crystal & symmetry & theory & computed bandgap energy [eV] \\
\hline
Pt$_{3}$In$_{8}$Ga & Pm-3m & MS-PBEl & 0.00 \\
Y$_{3}$Pt & Pnma & DFT-r2SCAN & 0.00 \\